Computed values

Formula & Symmetry & Case & Theory & IP [eV] \\
\hline
chalcopyrite BeSiAs2 & - & (110) surface plane & r2SCAN+rVV10 & 5.45 \\
orthorhombic LaSeI & Pmmn, No. 59 & (001) surface plane & DFT (r2SCAN) & 6.74 \\